{"formula": "a-InGaZnO₄ at a low density of 4.75 g/cm³", "case": "O atom (bonded to 3 In and 1 Ga; to 2 In and 1 Ga without the defect; 2.83 Å from the defect) at interstitial H (charge -1; as H on metal; nearest metals In at 1.7 Å, Zn at 3.2 Å, Ga at 3.4 Å, Ga at 3.7 Å and Zn at 3.8 Å)", "xc": "r²SCAN", "remark": "such values missed their lab check; a learned potential made the glass; usually not the lowest form at this charge", "NQCC C_Q for ¹⁷O [MHz]": -3.11, "EFG tensor asymmetry": 0.46}